First-principles data

According to ωB97M-V/SMD//B3LYP-D4, the first intermediate in the aqueous cleavage of the Ge-O bond of Ge(OH)2F-OSiH3 (a cluster model of SiGe's oxide) by H2O2 (keeping its O-O bond) (3 further explicit waters, etchant at 1 mol/L, associative path; at this point: adduct) has a Wiberg bond index of the Ge–O bond to the leaving group of 0.70, an IAO net charge q(Ge) of the central atom of 1.76 e and an intrinsic atomic orbital (IAO) charge of the departing oxygen of -0.98 e.